Compound & Symmetry & Functional & Result & experiment \\
\hline
NiFeF$_{6}$ & P2$_{1}$/c & r2SCAN & density 4.12 g/cm3; decomposition energy (negative if stable) 26 meV per atom; energy of cohesion 4.08 eV/atom & - \\
NdTaO4 & C2/c & PBE & density 7.92 g/cm3; decomposition energy (negative if stable) -56 meV per atom & - \\
CsCo$_{2}$Cl$_{5}$ & Cmmm & r2SCAN+U+rVV10 & density 3.88 g/cm3 & - \\
YNiAl$_{5}$Si & R3m & PBE & density 3.40 g/cm3; decomposition energy (negative if stable) 125 meV per atom; energy of cohesion 4.16 eV/atom; Fermi-level density of states 0.36 per eV per atom & - \\
KCuSe$_{4}$ & P2$_{1}$2$_{1}$2$_{1}$ & r2SCAN & density 4.40 g/cm3; decomposition energy (negative if stable) 1 meV per atom; energy of cohesion 2.96 eV/atom & - \\
KCuCoS$_{2}$ & Cccm & r2SCAN & density 3.83 g/cm3; decomposition energy (negative if stable) -10 meV per atom; energy of cohesion 3.83 eV/atom & - \\
LiRh$_{2}$Al & Fm$\bar{3}$m & PBEsol & density 7.95 g/cm3; Fermi-level density of states 0.66 per eV per atom & - \\
RbNa$_{2}$Mn$_{3}$P$_{3}$ & P4/nmm & r2SCAN & density 3.44 g/cm3; decomposition energy (negative if stable) 3 meV per atom; energy of cohesion 3.21 eV/atom & - \\
LiTiOsSi & F$\bar{4}$3m & PBE & density 8.43 g/cm3; energy of cohesion 5.47 eV/atom; Fermi-level density of states 1.15 per eV per atom & - \\
CoNi$_{5}$ & C2/m & r2SCAN & density 9.25 g/cm3; decomposition energy (negative if stable) 7 meV per atom; energy of cohesion 4.67 eV/atom; Fermi-level density of states 0.88 per eV per atom & - \\
Ba$_{2}$BC$_{2}$ & I4/mmm & PBE & density 4.82 g/cm3; decomposition energy (negative if stable) 330 meV per atom; energy of cohesion 4.97 eV/atom; Fermi-level density of states 0.64 per eV per atom & - \\
BaZn2P2 & P-3m1 & PBE & density 4.89 g/cm3; energy of cohesion 2.89 eV/atom & - \\
Ra2PaTiO6 & Fm-3m & r2SCAN & density 8.78 g/cm3; decomposition energy (negative if stable) -7 meV per atom; energy of cohesion 6.50 eV/atom & - \\
rubidium hexafluorophosphate & Cmc2$_{1}$ & r2SCAN & density 2.94 g/cm3; decomposition energy (negative if stable) 14 meV per atom; energy of cohesion 4.19 eV/atom & - \\
ZrVSe$_{2}$ & P$\bar{3}$m1 & r2SCAN & density 6.49 g/cm3; energy of cohesion 5.04 eV/atom; Fermi-level density of states 0.481 per eV per atom & - \\
MgPtTe$_{2}$Br$_{2}$ & P$\bar{3}$m1 & r2SCAN+rVV10 & density 6.27 g/cm3; decomposition energy (negative if stable) 33 meV per atom; energy of cohesion 3.69 eV/atom & - \\
Y2PtSi3 & Fmmm & r2SCAN & density 6.49 g/cm3; decomposition energy (negative if stable) -95 meV per atom; energy of cohesion 5.75 eV/atom; Fermi-level density of states 0.43 per eV per atom & - \\
TlBiF6 & P-6 & r2SCAN & density 7.78 g/cm3; energy of cohesion 3.49 eV/atom & - \\
Sm$_{2}$AgIn$_{3}$ & P3m1 & r2SCAN & density 8.11 g/cm3; decomposition energy (negative if stable) -21 meV per atom; Fermi-level density of states 0.16 per eV per atom & - \\
sodium hexafluorobismuthate & R$\bar{3}$ & r2SCAN & density 4.58 g/cm3; energy of cohesion 3.42 eV/atom & - \\
pyrite-type manganese ditelluride & - & r2SCAN+rVV10 & density 6.28 g/cm3; decomposition energy (negative if stable) 5 meV per atom; energy of cohesion 3.23 eV/atom; Fermi-level density of states 0.05 per eV per atom & density 6.15 g/cm³ (from lattice constant) \\
Bi$_{3}$Ni$_{4}$S$_{3}$ & P2$_{1}$/m & r2SCAN+rVV10 & density 8.63 g/cm3; energy of cohesion 3.97 eV/atom; Fermi-level density of states 0.342 per eV per atom & - \\
NdZn$_{2}$Ga$_{2}$ & I4/mmm & r2SCAN & density 7.34 g/cm3; Fermi-level density of states 0.266 per eV per atom & - \\
CsNaTiO3 & Cmcm & PBE & density 4.24 g/cm3; decomposition energy (negative if stable) 0 meV per atom; energy of cohesion 5.15 eV/atom & - \\
Lu3S4 & I-43d & PBE & density 7.96 g/cm3; decomposition energy (negative if stable) 128 meV per atom; energy of cohesion 5.38 eV/atom; Fermi-level density of states 0.64 per eV per atom & - \\
DyRhTe & F$\bar{4}$3m & PBE & density 9.40 g/cm3; decomposition energy (negative if stable) -68 meV per atom; Fermi-level density of states 0.00 per eV per atom & - \\
calcium diiodide & Fd$\bar{3}$m & r2SCAN+rVV10 & density 3.98 g/cm3; decomposition energy (negative if stable) -700 meV per atom; energy of cohesion 3.55 eV/atom & CaI2 (P-3m1): density 3956 kg/m³ (298 K), cohesive energy 3.18 eV per atom (heats of formation) \\
Rh$_{3}$Zn & Pm$\bar{3}$n & r2SCAN & density 10.96 g/cm3; decomposition energy (negative if stable) 277 meV per atom; energy of cohesion 4.39 eV/atom; Fermi-level density of states 0.93 per eV per atom & - \\
CsNaSn$_{2}$ & Pbca & r2SCAN & density 4.08 g/cm3; decomposition energy (negative if stable) 8 meV per atom; energy of cohesion 2.42 eV/atom & - \\
Sr$_{2}$CoIrO$_{6}$ & P$\bar{1}$ & r2SCAN+U & density 6.89 g/cm3; decomposition energy (negative if stable) 39 meV per atom; Fermi-level density of states 0.12 per eV per atom & - \\
Li$_{10}$Pd$_{3}$Si$_{2}$ & Cm & r2SCAN+rVV10 & density 3.47 g/cm3; decomposition energy (negative if stable) 14 meV per atom; energy of cohesion 2.96 eV/atom; Fermi-level density of states 0.28 per eV per atom & - \\
(POCl$_{3}$)$_{2}$(Cl$_{2}$) & P$\bar{1}$ & PBE+D3 & density 1.94 g/cm3 & - \\